Calculated properties

formula, space group, system, theory, remark, heat of formation [eV per atom]
GaAlSeS, "P-3m1, #164", "2D form, layer count 1", r²SCAN+D3(BJ), -, -0.78
SrCa3Ge2S8, "C2, #5", -, hybrid DFT (HSE06), -, -1.47
Sr2Pd3ZnSi4, "P-4m2, #115", -, hybrid DFT (HSE06), -, -0.66
NaHg2GaO4, "I-42m, #121", -, MACE-MPA-0+D3(BJ) (machine-learned potential), -, -1.19
Pd3AgZn, "C2/m, #12", -, DFT (PBEsol), -, -0.27
HfScNi2Al10, "I4/mmm, #139", -, LAK, doubtful: it includes the strain energy of another functional's geometry, -0.44
BaSrCrO4, P21/m, -, DFT (PBEsol), -, -2.53
Na2SnGeF4Br2, "Pm, #6", -, DFT (PBEsol), -, -1.99